First-principles data

We ran PBE+D3(BJ) on a sheet of Ta2SnSe6 (C2/m) (2 layers) and found that its mean nearest-neighbour distance is 2.637 angstrom, its thickness t measured between outermost atomic centres is 9.910 angstrom and its mean interlayer d-spacing is 5.857 angstrom.